Computed values

## (0001) slab in vacuum with 7 cation layers cleaved from bulk wurtzite ZnO (space group P6_3mc), 2×2 cell, with 2 × (OH⁻ added on the positive face and H⁺ added on the negative face), doped with 1 Ga for Zn and 1 N for O per 36 Å² cell, dopants in the outermost cation layer at the polarization's positive face
one-shot HSE06 on r2SCAN+rVV10 orbitals and geometries results
remark: the same calculation in r2SCAN+rVV10 missed its lab check
Ga dopant segregation energy referenced to the mid-film position, negative for favorable segregation: -0.375 eV per Ga